Simulation summary

Na3Sr3AlP4 (P6_3mc) by r²SCAN with spin–orbit coupling → valence spin splitting 0.00 meV, conduction spin splitting 0.00 meV
Ni9SiSb2 (P4/mmm) by r²SCAN → elastic constant (C11) 295 GPa, elastic constant (C12) 152 GPa, elastic constant (C13) 158 GPa, elastic constant (C33) 286 GPa, elastic constant (C44) 92.9 GPa, elastic constant (C66) 93.1 GPa
HgV2Te4 (C2/m) by HSE → calculated band gap 0.00 eV
MnRhO4 (Cmmm) by r²SCAN+U → colour CIELAB (L*) 65, colour CIELAB (a*) 2, colour CIELAB (b*) 0.00, colour CIELAB (C*) 2